Relaxed structures from a DFT study of these cases:
- N on C's site with added H near the interface of nitrided SiO2 on the polar faces of 4H-SiC
- N on C's site near the interface of nitrided SiO2 on the polar faces of 4H-SiC

They can include metastable forms and reference structures, such as a clean host or a free molecule. Learned potentials proposed many of the starting structures, and made any amorphous part.

A periodic cell (C82H4N14O62Si122, charge +2), relaxed in r2SCAN:
284
Lattice="11.0972 0 0 -0.4268 11.089 0 -0.4669 -0.38 26.8402" pbc="T T T"
C 7.988 0.709 0.542
C 2.028 2.067 0.711
C 3.289 7.296 0.691
C 0.211 7.957 0.684
C 10.132 2.947 0.792
C 6.346 6.522 0.751
N 5.008 1.387 0.923
C 1.219 5.067 0.864
N 8.379 8.795 0.886
N 5.41 9.575 0.865
N 2.454 10.259 0.943
N 10.546 10.979 0.897
N 7.098 3.617 0.972
N 4.196 4.294 0.974
N 9.255 5.833 1.01
Si 7.108 10.017 1.24
Si 1.579 0.334 1.347
Si 9.73 1.144 1.295
Si 6.685 1.911 1.339
Si 3.759 2.598 1.348
Si 5.032 7.861 1.265
Si 1.997 8.56 1.321
Si 10.05 9.297 1.284
Si 4.143 10.767 1.348
Si 0.766 3.34 1.413
Si 8.781 4.143 1.42
Si 5.846 4.786 1.427
Si 2.948 5.524 1.419
Si 8.053 7.085 1.394
Si -0.153 6.259 1.459
C 1.581 0.387 3.248
C 9.687 1.141 3.21
C 6.714 1.866 3.239
C 4.998 7.781 3.195
C 1.997 8.507 3.229
C 10.13 9.247 3.209
C 7.134 10.035 3.183
C 4.147 10.742 3.246
C 3.717 2.602 3.255
C 0.749 3.344 3.289
C 8.836 4.097 3.296
C 5.86 4.837 3.301
C 2.885 5.574 3.296
C -0.114 6.297 3.319
C 7.984 7.066 3.278
Si 6.702 8.305 3.847
Si 3.715 9.014 3.847
Si 8.842 10.494 3.833
Si 6.284 0.149 3.859
Si 3.292 0.88 3.871
Si 0.301 1.615 3.867
Si 8.412 2.362 3.875
Si 5.431 3.098 3.885
Si 2.456 3.838 3.899
Si 10.551 4.57 3.91
Si 7.561 5.337 3.91
Si 4.587 6.072 3.893
Si 1.595 6.798 3.899
Si 9.694 7.547 3.895
Si 0.725 9.747 3.859
C 6.289 0.148 5.771
C 3.296 0.885 5.777
C 0.301 1.62 5.77
C 8.42 2.359 5.779
C 5.438 3.102 5.785
C 2.45 3.845 5.795
C 10.553 4.58 5.8
C 7.562 5.332 5.801
C 4.583 6.071 5.793
C 1.593 6.806 5.809
C 9.692 7.544 5.794
C 6.697 8.289 5.771
C 3.717 9.015 5.772
C 0.731 9.748 5.773
C 8.842 10.486 5.754
Si 1.582 0.39 6.36
Si 9.694 1.117 6.377
Si 6.717 1.871 6.395
Si 3.734 2.613 6.389
Si 0.738 3.346 6.39
Si 8.839 4.091 6.392
Si 5.858 4.832 6.406
Si 2.88 5.572 6.402
Si -0.126 6.312 6.397
Si 7.981 7.056 6.405
Si 4.998 7.789 6.403
Si 2.014 8.532 6.403
Si 10.121 9.263 6.396
Si 7.135 10.004 6.389
Si 4.157 10.745 6.37
C 1.584 0.395 8.261
C 9.698 1.106 8.271
C 6.722 1.873 8.298
C 3.739 2.618 8.284
C 0.736 3.347 8.287
C 8.835 4.094 8.277
C 5.853 4.83 8.309
C 2.876 5.574 8.299
C -0.127 6.317 8.291
C 7.983 7.05 8.313
C 4.989 7.783 8.317
C 10.125 9.262 8.313
C 7.131 9.998 8.299
C 4.164 10.753 8.288
C 2.016 8.552 8.361
Si 2.456 10.311 8.822
Si -0.113 -0.103 8.915
Si 7.994 0.632 8.921
Si 5.018 1.395 8.912
Si 2.039 2.108 8.867
Si 10.095 2.84 8.858
Si 7.14 3.602 8.925
Si 4.152 4.339 8.933
Si 1.163 5.097 8.882
Si 9.267 5.808 8.921
Si 6.275 6.551 8.939
Si 3.286 7.284 8.941
Si 0.294 8.024 8.936
Si 8.412 8.774 8.933
Si 5.427 9.5 8.924
C 2.054 2.086 10.741
C 10.086 2.823 10.717
N 2.517 10.524 10.737
C -0.072 -0.118 10.835
C 7.996 0.625 10.829
C 5.017 1.394 10.819
C 7.142 3.601 10.829
C 1.159 5.091 10.761
C 9.25 5.786 10.837
C 6.266 6.55 10.845
C 8.413 8.775 10.837
C 5.385 9.486 10.837
C 4.161 4.321 10.855
C 3.277 7.242 10.876
C 0.249 7.986 10.87
H 2.35 9.544 10.956
Si 0.721 3.325 11.16
Si 9.714 1.132 11.441
Si 6.724 1.884 11.445
Si 8.859 4.043 11.448
Si 1.562 0.472 11.509
Si 3.717 2.603 11.469
Si 5.876 4.822 11.491
Si 2.846 5.456 11.518
Si -0.17 6.194 11.519
Si 7.981 7.045 11.45
Si 4.992 7.748 11.518
Si 10.104 9.277 11.502
Si 7.12 9.996 11.459
Si 4.227 10.797 11.46
Si 1.837 7.959 11.703
C 0.731 3.303 12.888
C 9.724 1.146 13.34
C 6.681 1.869 13.311
C 7.993 7.042 13.313
C 7.099 9.992 13.344
C 4.116 10.693 13.323
C 3.691 2.593 13.371
C 8.896 4.026 13.368
C 5.905 4.817 13.402
C 4.965 7.705 13.428
C 1.953 8.431 13.423
C 10.103 9.292 13.398
C 1.606 0.38 13.467
C 2.821 5.468 13.455
C -0.135 6.216 13.474
Si 0.349 1.809 13.909
Si 8.4 2.335 13.943
Si 2.21 3.694 13.914
Si -0.386 4.339 13.932
Si 7.662 5.313 13.946
Si 3.691 8.96 13.938
Si 6.253 0.149 13.956
Si 3.337 0.876 14.011
Si 5.426 3.114 14.01
Si 9.662 7.563 13.989
Si 6.7 8.249 13.992
Si 8.79 10.536 13.964
Si 4.559 5.939 14.082
Si 0.693 9.719 14.094
Si 1.553 6.649 14.178
C 0.736 3.252 15.215
H 6.702 8.248 15.471
O 3.462 8.954 15.549
O 3.632 0.948 15.626
O 8.383 2.165 15.575
O 7.96 5.436 15.553
O 8.536 10.717 15.59
N 6.284 0.393 15.69
O 4.551 5.668 15.711
N 9.497 7.765 15.688
N 5.369 3.091 15.761
N 0.728 9.412 15.825
N 1.642 6.775 15.913
Si 7.907 0.733 16.219
Si 5.045 1.453 16.314
H 0.722 3.214 16.303
Si 2.13 8.436 16.333
Si 8.983 6.307 16.464
O 10.363 5.436 16.712
Si -0.637 8.772 16.727
Si 5.015 4.486 16.763
Si 0.604 6.241 17.235
O 6.132 5.169 17.72
O 0.031 7.684 17.737
O 7.884 0.854 17.788
O 3.91 3.92 17.838
O 8.217 6.77 17.771
O 2.602 8.425 17.844
O 9.752 9.696 17.836
O 4.888 1.505 17.919
O 1.16 5.645 18.642
Si 6.868 6.347 18.556
O 5.946 7.67 18.703
O 0.275 0.647 18.832
Si 3.985 2.582 18.777
O 2.502 1.987 18.97
Si 10.005 10.472 19.239
Si 7.605 0.378 19.308
O 6.012 10.335 19.341
Si 2.466 8.855 19.393
O 2.07 10.42 19.374
Si 1.713 0.737 19.585
O 8.992 -0.252 19.796
Si 5.531 8.829 19.768
O 7.435 5.806 19.954
O 3.942 8.767 20.023
O 7.407 1.737 20.148
O 10.141 6.213 20.127
Si 0.68 6.369 20.066
O 1.423 7.832 20.103
O 4.627 2.806 20.226
O -0.38 9.803 20.566
Si 8.806 5.517 20.775
O 8.927 3.891 20.876
O 1.412 0.857 21.182
O 6.234 8.435 21.158
Si 7.916 2.711 21.357
O 1.198 5.64 21.413
Si 5.125 2.62 21.755
Si 0.205 10.665 21.842
O 6.544 3.389 21.914
O 5.431 1.076 22.158
O 8.579 6.144 22.234
O 7.584 10.429 22.16
O 8.65 1.835 22.508
Si 6.603 9.205 22.517
O 10.519 0.035 22.78
O 3.975 3.131 22.752
O 1.26 9.894 22.802
Si 8.965 0.324 23.005
Si 1.299 5.781 23.018
O 5.301 9.807 23.253
O 2.362 6.919 23.446
Si 5.271 0.236 23.534
Si 7.729 6.617 23.503
O 7.341 8.172 23.47
O 1.825 4.374 23.582
O 6.396 5.712 23.665
O -0.096 6.144 23.737
O 3.711 0.225 23.87
Si 3.187 3.664 24.048
Si 2.033 10.353 24.16
O 8.618 0.009 24.573
O 4.596 7.322 24.722
O 6.131 0.869 24.779
O 4.204 4.68 24.792
Si 5.3 5.862 24.831
O 8.632 6.535 24.824
Si 2.997 7.526 24.793
O 2.571 9.058 24.942
O 1.5 0.126 25.129
O 2.66 2.528 25.076
Si 10.125 6.058 25.093
O -0.053 2.161 25.203
O 8.267 2.373 25.347
Si 7.596 0.871 25.501
O 9.988 4.475 25.464
Si 1.425 1.653 25.668
Si 9.735 2.916 25.807
O 2.52 6.701 26.121
O -0.285 7.151 26.122
O 6.144 5.856 26.209
H 0.796 4.696 26.613

A periodic cell (C82H4N14O62Si122, charge +2), relaxed in r2SCAN:
284
Lattice="11.0972 0 0 -0.4268 11.089 0 -0.4669 -0.38 26.8402" pbc="T T T"
C 7.992 0.711 0.544
C 2.034 2.067 0.71
C 6.35 6.519 0.746
C 3.293 7.294 0.685
C 0.215 7.956 0.677
C 10.137 2.948 0.791
N 5.013 1.386 0.924
C 1.224 5.064 0.861
N 8.381 8.795 0.884
N 5.412 9.575 0.863
N 2.458 10.259 0.941
N 10.55 10.98 0.896
N 7.102 3.614 0.973
N 4.201 4.291 0.973
N 9.258 5.83 1.007
Si 7.11 10.018 1.237
Si 1.584 0.335 1.344
Si 9.735 1.146 1.294
Si 6.689 1.909 1.342
Si 3.764 2.595 1.349
Si 5.036 7.859 1.258
Si 2.002 8.559 1.313
Si 10.053 9.298 1.276
Si 4.147 10.767 1.346
Si 0.772 3.337 1.412
Si 8.784 4.141 1.417
Si 5.85 4.784 1.425
Si 2.954 5.521 1.413
Si -0.15 6.256 1.449
Si 8.056 7.083 1.387
C 1.586 0.387 3.246
C 9.692 1.144 3.211
C 6.717 1.864 3.244
C 5.004 7.778 3.189
C 2.003 8.505 3.223
C 10.132 9.248 3.203
C 7.134 10.036 3.181
C 4.151 10.743 3.245
C 3.721 2.599 3.258
C 0.755 3.339 3.289
C 8.838 4.094 3.295
C 5.864 4.834 3.301
C 2.892 5.569 3.29
C -0.111 6.292 3.312
C 7.986 7.063 3.271
Si 6.708 8.305 3.843
Si 3.726 9.014 3.836
Si 0.731 9.749 3.845
Si 8.841 10.499 3.822
Si 6.284 0.148 3.866
Si 3.296 0.878 3.878
Si 0.308 1.611 3.873
Si 8.414 2.36 3.879
Si 5.434 3.097 3.889
Si 2.462 3.835 3.901
Si 10.554 4.562 3.901
Si 7.565 5.335 3.909
Si 4.593 6.069 3.891
Si 1.603 6.792 3.881
Si 9.695 7.544 3.878
C 8.834 10.497 5.741
C 6.283 0.146 5.785
C 3.299 0.881 5.788
C 0.31 1.613 5.783
C 8.42 2.358 5.785
C 5.441 3.1 5.789
C 2.455 3.842 5.796
C 10.555 4.564 5.792
C 7.567 5.331 5.801
C 4.589 6.07 5.791
C 1.6 6.799 5.789
C 9.695 7.544 5.778
C 6.706 8.289 5.766
C 3.735 9.015 5.76
C 0.737 9.747 5.761
Si -0.124 6.294 6.348
Si 2.039 8.53 6.349
Si 10.109 9.279 6.343
Si 1.593 0.381 6.383
Si 9.697 1.121 6.385
Si 6.715 1.869 6.408
Si 3.738 2.611 6.401
Si 0.747 3.341 6.4
Si 8.838 4.09 6.398
Si 5.861 4.83 6.411
Si 2.889 5.567 6.401
Si 7.985 7.054 6.404
Si 5.011 7.786 6.402
Si 7.133 10.005 6.393
Si 4.15 10.741 6.396
C 1.595 0.372 8.296
C 9.7 1.11 8.278
C 6.716 1.869 8.309
C 3.741 2.613 8.292
C 0.744 3.349 8.297
C 8.841 4.098 8.284
C 5.858 4.829 8.311
C 2.885 5.571 8.296
C -0.121 6.309 8.255
C 7.994 7.051 8.314
C 5.005 7.784 8.306
C 2.048 8.537 8.31
C 10.116 9.286 8.272
C 7.137 10.001 8.301
C 4.146 10.734 8.326
Si 0.321 8.056 8.576
Si -0.111 -0.09 8.933
Si 7.994 0.636 8.935
Si 5.008 1.384 8.935
Si 2.046 2.098 8.889
Si 10.101 2.845 8.872
Si 7.14 3.601 8.937
Si 4.158 4.335 8.948
Si 1.179 5.102 8.897
Si 9.27 5.81 8.936
Si 6.283 6.549 8.944
Si 3.316 7.271 8.946
Si 8.41 8.773 8.938
Si 5.434 9.497 8.941
Si 2.445 10.263 8.92
H -0.17 7.63 10.133
C 10.092 2.836 10.726
C -0.088 -0.11 10.848
C 7.995 0.635 10.837
C 4.981 1.363 10.834
C 2.058 2.054 10.758
C 7.14 3.601 10.836
C 1.165 5.115 10.77
C 6.282 6.551 10.845
C 8.417 8.786 10.841
C 5.399 9.49 10.846
C 4.15 4.34 10.862
C 9.291 5.809 10.855
C 3.284 7.293 10.856
N 2.425 10.226 10.859
C 0.254 8.014 11.078
Si 0.733 3.33 11.172
Si 1.578 0.414 11.524
Si 9.711 1.151 11.457
Si 6.706 1.877 11.455
Si 3.711 2.614 11.481
Si 8.867 4.06 11.459
Si 5.872 4.827 11.496
Si 2.849 5.543 11.511
Si 7.994 7.05 11.46
Si 5 7.754 11.511
Si 2.014 8.478 11.508
Si 7.117 10.01 11.472
Si 4.17 10.741 11.474
Si -0.126 6.199 11.627
Si 10.071 9.318 11.56
C 0.734 3.333 12.898
C 6.681 1.887 13.318
C 8 7.063 13.32
C 4.122 10.714 13.339
C 9.726 1.17 13.353
C 3.691 2.617 13.38
C 8.903 4.048 13.378
C 5.908 4.837 13.407
C 2.827 5.509 13.443
C 4.967 7.727 13.424
C 1.966 8.502 13.364
C 10.097 9.327 13.438
C 7.104 10.013 13.355
C 1.604 0.407 13.477
C -0.132 6.23 13.528
Si 0.359 1.834 13.914
Si 8.4 2.359 13.95
Si 2.217 3.734 13.913
Si 3.688 8.986 13.944
Si 6.252 0.169 13.963
Si 3.336 0.899 14.018
Si 5.426 3.135 14.015
Si -0.377 4.36 13.966
Si 7.666 5.333 13.954
Si 9.665 7.588 14.01
Si 6.698 8.267 13.996
Si 8.788 10.565 13.991
Si 4.557 5.964 14.08
Si 1.576 6.729 14.126
Si 0.713 9.748 14.101
C 0.748 3.269 15.224
H 6.701 8.262 15.475
O 3.628 0.969 15.634
O 8.375 2.193 15.583
O 7.967 5.46 15.559
O 3.48 8.964 15.556
O 8.53 10.748 15.612
N 6.281 0.414 15.697
O 4.553 5.685 15.711
N 9.494 7.792 15.706
N 5.369 3.11 15.766
N 0.74 9.437 15.831
N 1.655 6.816 15.885
Si 7.899 0.763 16.231
Si 5.041 1.472 16.318
H 0.739 3.225 16.312
Si 2.143 8.459 16.334
Si 8.995 6.325 16.471
O 10.38 5.458 16.697
Si -0.623 8.793 16.732
Si 5.015 4.505 16.764
Si 0.627 6.267 17.207
O 6.135 5.184 17.722
O 0.047 7.7 17.734
O 7.879 0.883 17.8
O 3.914 3.939 17.845
O 8.235 6.771 17.787
O 2.611 8.454 17.848
O 9.764 9.712 17.845
O 4.888 1.522 17.925
O 1.176 5.665 18.62
Si 6.879 6.353 18.56
O 5.962 7.681 18.709
O 0.293 0.661 18.841
Si 3.994 2.604 18.785
O 2.513 2.008 18.996
Si 10.016 10.489 19.244
Si 7.613 0.394 19.317
Si 2.478 8.87 19.398
O 6.025 10.345 19.353
O 2.087 10.438 19.402
Si 1.726 0.753 19.602
O 9.005 -0.226 19.801
Si 5.543 8.838 19.773
O 7.44 5.804 19.959
Si 0.692 6.378 20.048
O 3.954 8.773 20.028
O 10.152 6.215 20.119
O 1.432 7.843 20.102
O 7.412 1.748 20.166
O 4.648 2.828 20.23
O -0.374 9.814 20.572
Si 8.817 5.525 20.772
O 8.94 3.899 20.892
O 1.412 0.871 21.198
O 6.243 8.44 21.165
Si 7.929 2.72 21.371
O 1.21 5.648 21.398
Si 5.139 2.627 21.757
Si 0.212 10.67 21.848
O 6.558 3.393 21.936
O 5.437 1.079 22.158
O 8.589 6.164 22.229
O 7.592 10.437 22.166
O 8.667 1.841 22.518
Si 6.611 9.212 22.522
O 10.529 0.03 22.796
O 3.984 3.129 22.755
O 1.27 9.897 22.803
Si 8.975 0.327 23.011
Si 1.308 5.785 23.002
O 5.309 9.813 23.26
O 2.37 6.923 23.44
Si 5.277 0.243 23.534
Si 7.737 6.626 23.499
O 7.348 8.181 23.48
O 1.833 4.379 23.571
O 6.403 5.72 23.66
O -0.086 6.144 23.729
O 3.718 0.23 23.876
Si 3.192 3.668 24.043
Si 2.041 10.355 24.161
O 8.623 0.013 24.58
O 4.602 7.324 24.728
O 6.135 0.877 24.781
O 4.209 4.684 24.789
Si 5.307 5.864 24.826
O 8.64 6.534 24.82
Si 3.002 7.527 24.788
O 2.577 9.059 24.944
O 1.509 0.128 25.133
O 2.661 2.537 25.076
Si 10.134 6.058 25.082
O -0.049 2.16 25.203
O 8.27 2.379 25.35
Si 7.599 0.877 25.501
O 9.998 4.477 25.462
Si 1.431 1.655 25.666
Si 9.74 2.918 25.804
O 2.522 6.7 26.116
O -0.278 7.15 26.116
O 6.151 5.85 26.205
H 0.801 4.688 26.61

A periodic cell (C82H4N14O62Si122, charge +2), relaxed in r2SCAN:
284
Lattice="11.0972 0 0 -0.4268 11.089 0 -0.4669 -0.38 26.8402" pbc="T T T"
C 7.985 0.701 0.544
C 2.025 2.058 0.713
C 3.285 7.286 0.689
C 0.208 7.947 0.682
C 10.129 2.938 0.794
C 6.343 6.512 0.75
N 5.005 1.376 0.925
C 1.215 5.056 0.864
N 8.374 8.785 0.887
N 5.405 9.566 0.866
N 2.45 10.249 0.944
N 10.543 10.97 0.899
N 7.094 3.605 0.974
N 4.193 4.282 0.975
N 9.25 5.822 1.01
Si 7.104 10.008 1.241
Si 1.576 0.324 1.348
Si 9.727 1.135 1.297
Si 6.681 1.9 1.342
Si 5.028 7.85 1.264
Si 1.993 8.549 1.32
Si 10.046 9.287 1.283
Si 4.139 10.757 1.349
Si 3.755 2.587 1.35
Si 0.763 3.329 1.416
Si 8.777 4.133 1.421
Si 5.842 4.775 1.427
Si 2.945 5.513 1.417
Si 8.049 7.074 1.394
Si -0.158 6.247 1.456
C 1.577 0.376 3.249
C 9.683 1.132 3.213
C 6.709 1.855 3.243
C 4.994 7.771 3.194
C 1.992 8.495 3.228
C 10.125 9.237 3.208
C 7.129 10.027 3.184
C 4.142 10.732 3.248
C 3.713 2.59 3.258
C 0.745 3.332 3.292
C 8.831 4.086 3.298
C 5.856 4.826 3.302
C 2.882 5.561 3.294
C -0.12 6.285 3.316
C 7.98 7.055 3.278
Si 6.699 8.296 3.846
Si 3.711 9.002 3.845
Si 8.837 10.485 3.833
Si 6.277 0.138 3.863
Si 3.287 0.869 3.875
Si 0.298 1.604 3.871
Si 8.407 2.352 3.878
Si 5.426 3.088 3.888
Si 2.453 3.827 3.902
Si 10.547 4.558 3.911
Si 7.557 5.327 3.911
Si 4.584 6.061 3.893
Si 1.591 6.783 3.893
Si 9.69 7.536 3.893
Si 0.72 9.736 3.857
C 6.278 0.137 5.781
C 3.29 0.873 5.785
C 0.298 1.607 5.777
C 8.412 2.349 5.783
C 5.432 3.092 5.789
C 2.447 3.832 5.798
C 10.549 4.565 5.802
C 7.558 5.323 5.802
C 4.58 6.062 5.792
C 1.587 6.785 5.796
C 9.688 7.535 5.792
C 6.695 8.281 5.769
C 3.712 9.001 5.769
C 0.726 9.734 5.77
C 8.836 10.479 5.754
Si 1.578 0.372 6.367
Si 9.687 1.109 6.378
Si 6.708 1.861 6.4
Si 3.729 2.602 6.396
Si 0.736 3.334 6.396
Si 8.833 4.083 6.394
Si 5.853 4.823 6.408
Si 2.877 5.56 6.401
Si -0.13 6.299 6.395
Si 7.979 7.047 6.404
Si 4.997 7.78 6.4
Si 2.006 8.506 6.387
Si 10.115 9.255 6.394
Si 7.131 9.995 6.389
Si 4.144 10.728 6.375
C 1.586 0.365 8.278
C 9.689 1.107 8.273
C 6.708 1.863 8.306
C 3.733 2.603 8.294
C 0.738 3.333 8.294
C 8.828 4.088 8.279
C 5.848 4.822 8.31
C 2.878 5.562 8.295
C -0.133 6.302 8.285
C 7.981 7.044 8.312
C 4.994 7.778 8.311
C 2.007 8.508 8.318
C 10.119 9.26 8.309
C 7.129 9.995 8.301
C 4.15 10.73 8.316
Si 2.447 10.235 8.811
Si -0.13 -0.101 8.915
Si 7.987 0.63 8.924
Si 5.004 1.378 8.915
Si 2.037 2.084 8.879
Si 10.092 2.841 8.863
Si 7.132 3.597 8.927
Si 4.148 4.331 8.941
Si 1.165 5.092 8.885
Si 9.264 5.802 8.926
Si 6.276 6.544 8.938
Si 3.294 7.273 8.941
Si 0.28 8.007 8.931
Si 8.41 8.768 8.93
Si 5.431 9.489 8.922
H 1.21 9.935 10.446
C 10.085 2.836 10.72
C 7.986 0.635 10.834
C 4.983 1.374 10.828
C 2.056 2.064 10.755
C 7.135 3.603 10.831
C 1.165 5.107 10.755
C 9.266 5.8 10.837
C 6.272 6.549 10.843
C 8.411 8.777 10.835
C 5.402 9.479 10.841
N 2.173 10.152 10.778
C -0.108 -0.093 10.852
C 4.148 4.331 10.86
C 3.284 7.276 10.862
C 0.273 8.011 10.864
Si 0.724 3.343 11.161
Si 9.698 1.156 11.45
Si 8.865 4.065 11.449
Si 7.987 7.042 11.449
Si 6.727 1.893 11.457
Si 3.702 2.62 11.483
Si 5.865 4.826 11.491
Si 2.842 5.528 11.502
Si -0.135 6.258 11.502
Si 4.99 7.736 11.514
Si 1.965 8.38 11.535
Si 10.1 9.275 11.503
Si 7.147 10.004 11.471
Si 4.388 10.806 11.549
Si 1.518 0.496 11.578
C 0.734 3.328 12.888
C 9.725 1.171 13.349
C 6.684 1.887 13.32
C 7.998 7.06 13.311
C 4.124 10.713 13.349
C 3.691 2.618 13.382
C 8.901 4.051 13.369
C 5.906 4.834 13.403
C 2.825 5.505 13.437
C 4.97 7.722 13.425
C 1.97 8.493 13.372
C 10.109 9.314 13.399
C 7.109 10.01 13.353
C 1.599 0.416 13.501
C -0.128 6.254 13.454
Si 0.346 1.852 13.928
Si 2.21 3.741 13.909
Si -0.378 4.387 13.921
Si 7.664 5.334 13.946
Si 3.687 8.967 13.943
Si 6.28 0.173 13.981
Si 3.334 0.911 14.026
Si 8.408 2.364 13.952
Si 5.427 3.137 14.017
Si 9.672 7.582 13.983
Si 6.704 8.26 13.994
Si 8.804 10.556 13.972
Si 4.553 5.957 14.079
Si 1.565 6.722 14.113
Si 0.709 9.738 14.093
C 0.739 3.301 15.215
H 6.704 8.263 15.473
O 3.644 0.963 15.636
O 8.387 2.189 15.584
O 7.959 5.458 15.552
O 3.475 8.968 15.553
O 8.548 10.741 15.597
N 6.297 0.411 15.706
O 4.546 5.677 15.709
N 9.499 7.788 15.683
N 5.376 3.107 15.766
N 0.735 9.434 15.823
N 1.642 6.808 15.872
Si 7.924 0.756 16.232
Si 5.055 1.472 16.324
H 0.724 3.272 16.303
Si 2.135 8.45 16.325
Si 8.989 6.327 16.457
O 10.371 5.456 16.69
Si -0.628 8.789 16.721
Si 5.015 4.503 16.765
Si 0.618 6.261 17.201
O 6.136 5.185 17.716
O 0.042 7.697 17.724
O 7.9 0.872 17.8
O 3.916 3.932 17.844
O 8.229 6.783 17.77
O 2.608 8.434 17.837
O 9.76 9.708 17.835
O 4.899 1.521 17.928
O 1.168 5.659 18.613
Si 6.879 6.358 18.552
O 5.958 7.681 18.701
O 0.284 0.655 18.837
Si 3.993 2.597 18.786
O 2.513 1.995 18.981
Si 10.014 10.478 19.239
Si 7.616 0.386 19.317
O 6.022 10.344 19.342
Si 2.473 8.86 19.386
O 2.078 10.427 19.374
Si 1.722 0.743 19.59
O 9.002 -0.248 19.802
Si 5.539 8.837 19.766
O 7.444 5.804 19.947
Si 0.689 6.371 20.046
O 3.949 8.773 20.017
O 10.149 6.21 20.115
O 1.43 7.835 20.093
O 7.416 1.741 20.16
O 4.638 2.82 20.233
O -0.37 9.804 20.564
Si 8.814 5.521 20.77
O 8.935 3.895 20.886
O 1.418 0.858 21.187
O 6.24 8.44 21.157
Si 7.926 2.714 21.369
O 1.205 5.644 21.398
Si 5.133 2.621 21.761
Si 0.211 10.663 21.843
O 6.553 3.387 21.928
O 5.435 1.073 22.157
O 8.58 6.158 22.224
O 7.584 10.434 22.165
O 8.662 1.837 22.516
Si 6.605 9.207 22.518
O 10.524 0.027 22.782
O 3.982 3.122 22.759
O 1.266 9.891 22.802
Si 8.971 0.323 23.009
Si 1.302 5.778 23.004
O 5.3 9.804 23.253
O 2.361 6.917 23.443
Si 5.273 0.234 23.534
Si 7.731 6.619 23.498
O 7.341 8.174 23.473
O 1.83 4.371 23.566
O 6.397 5.713 23.662
O -0.093 6.132 23.73
O 3.713 0.224 23.873
Si 3.187 3.661 24.047
Si 2.036 10.349 24.161
O 8.623 0.007 24.578
O 4.595 7.318 24.722
O 6.133 0.865 24.779
O 4.204 4.678 24.791
Si 5.302 5.859 24.828
O 8.635 6.53 24.817
Si 2.996 7.521 24.791
O 2.572 9.054 24.943
O 1.502 0.122 25.13
O 2.653 2.531 25.078
Si 10.128 6.05 25.086
O -0.056 2.153 25.205
O 8.263 2.369 25.351
Si 7.596 0.866 25.503
O 9.988 4.469 25.464
Si 1.423 1.648 25.669
Si 9.733 2.91 25.808
O 2.519 6.694 26.119
O -0.285 7.141 26.118
O 6.143 5.849 26.208
H 0.792 4.682 26.613
